First-principles data

MnFeNi6 in Fm-3m; MACE-MPA-0 (machine-learned potential); lowest ω_opt(Γ) (< 0 if imaginary) 137.0 cm⁻¹
trigonal ordered Sn0.25Si0.75 in P3m1, [11-20] axis strained uniaxially by +1.6%; PET-OMAD-S (machine-learned potential); lowest ω_opt(Γ) (< 0 if imaginary) 64.15 cm⁻¹
cubic HfZr2In in Fm-3m; PET-OMat-S (machine-learned potential); lowest ω_opt(Γ) (< 0 if imaginary) 102.2 cm⁻¹
orthorhombic NbV in Cmmm, (010) biaxial strain, ε = +2.4%; MACE-MPA-0 (machine-learned potential); lowest ω_opt(Γ) (< 0 if imaginary) 150.0 cm⁻¹
dhcp Au; PBEsol; lowest ω_opt(Γ) (< 0 if imaginary) 28.96 cm⁻¹
tetragonal AuIn in P4/mmm, [001] axis strained uniaxially by +2%; PBE; lowest ω_opt(Γ) (< 0 if imaginary) 51.21 cm⁻¹
orthorhombic ordered Hg0.25Mg0.75S0.5Se0.5 in Cmm2; PBEsol; lowest ω_opt(Γ) (< 0 if imaginary) 41.36 cm⁻¹; mean electronic dielectric constant ε∞ 5.648; directionally averaged long-wavelength refractive index 2.377
orthorhombic Sr3ZrSn2O9 in Cmmm; MACE-MPA-0 (machine-learned potential); lowest ω_opt(Γ) (< 0 if imaginary) -104.8 cm⁻¹
Cs2GeBrI5 in I4mm; LDA; lowest ω_opt(Γ) (< 0 if imaginary) 16.87 cm⁻¹
Zr3C in P6322; SevenNet-l3i5 (machine-learned potential); lowest ω_opt(Γ) (< 0 if imaginary) 88.99 cm⁻¹
monoclinic Hf3Si3P8 in C2; PET-OMat-S+D3(BJ) (machine-learned potential); lowest ω_opt(Γ) (< 0 if imaginary) 36.44 cm⁻¹
orthorhombic ScNbB4 in Pmmm; MACE-MPA-0 (machine-learned potential); lowest ω_opt(Γ) (< 0 if imaginary) 207.8 cm⁻¹
trigonal In2PN in P3m1; MACE-MPA-0 (machine-learned potential); lowest ω_opt(Γ) (< 0 if imaginary) 62.50 cm⁻¹
InGaN2 in P3m1, at 9 GPa; GFN1-xTB (tight binding); lowest ω_opt(Γ) (< 0 if imaginary) 72.69 cm⁻¹
orthorhombic ordered AlP0.5As0.5 in Pmn21, ε_biax = +1.6% in the (001) plane, all other strains zero; PBEsol; lowest ω_opt(Γ) (< 0 if imaginary) 75.17 cm⁻¹; mean electronic dielectric constant ε∞ 9.080; directionally averaged long-wavelength refractive index 3.013
Ta2RuN3 in P-6; PET-OMat-S (machine-learned potential); lowest ω_opt(Γ) (< 0 if imaginary) -127.7 cm⁻¹
ordered GeS0.5Se0.5, 2D form, +1% uniaxial strain along the shortest lattice vector; LDA; lowest ω_opt(Γ) (< 0 if imaginary) 75.03 cm⁻¹
cubic Mg2Pb in Fm-3m, (001) biaxial strain, ε = -0.75%; PBEsol; lowest ω_opt(Γ) (< 0 if imaginary) 179.8 cm⁻¹
Nb2AsP3 in Cm; PBEsol; lowest ω_opt(Γ) (< 0 if imaginary) 156.6 cm⁻¹
tetragonal ScBiO2Te in I4mm; PBE; lowest ω_opt(Γ) (< 0 if imaginary) 35.23 cm⁻¹
hexagonal VNiSi in P-62m; PET-OMat-S (machine-learned potential) (remark: not the ground state); lowest ω_opt(Γ) (< 0 if imaginary) 138.0 cm⁻¹
cubic Au2PdAg in F-43m; optB88-vdW; lowest ω_opt(Γ) (< 0 if imaginary) 111.2 cm⁻¹
monoclinic Ge2CO6 in C2; PBEsol; lowest ω_opt(Γ) (< 0 if imaginary) 131.8 cm⁻¹
tetragonal MgTiO3 in P4mm; PBEsol; lowest ω_opt(Γ) (< 0 if imaginary) 86.70 cm⁻¹
YZrCl2, 2D form; PBE; lowest ω_opt(Γ) (< 0 if imaginary) 74.57 cm⁻¹
trigonal ordered Sn0.2Si0.8C in P3m1, ε_biax = +1.5% in the (11-20) plane, all other strains zero; GFN1-xTB (tight binding); lowest ω_opt(Γ) (< 0 if imaginary) 90.01 cm⁻¹
rhombohedral SnGe2Pb2 in R3m; PET-OMAD-S (machine-learned potential); lowest ω_opt(Γ) (< 0 if imaginary) 10.14 cm⁻¹
rutile SnO2, (001) biaxial strain, ε = +1.5%; PET-OMat-S (machine-learned potential); lowest ω_opt(Γ) (< 0 if imaginary) 103.3 cm⁻¹
orthorhombic FeCoB in Ima2; MACE-MPA-0 (machine-learned potential); lowest ω_opt(Γ) (< 0 if imaginary) 149.1 cm⁻¹
trigonal TiSiC2 in P3m1; SevenNet-l3i5 (machine-learned potential); lowest ω_opt(Γ) (< 0 if imaginary) 163.9 cm⁻¹
orthorhombic ordered BaZr0.5Ti0.5O3 in Pmm2; PBEsol; lowest ω_opt(Γ) (< 0 if imaginary) -225.1 cm⁻¹; mean electronic dielectric constant ε∞ 5.394; directionally averaged long-wavelength refractive index 2.322
orthorhombic LaMoP3 in Ama2; SevenNet-0 (machine-learned potential) (remark: doubtful: it relaxed to a cell whose proportions differ from the given one's by over 8%); lowest ω_opt(Γ) (< 0 if imaginary) -141.7 cm⁻¹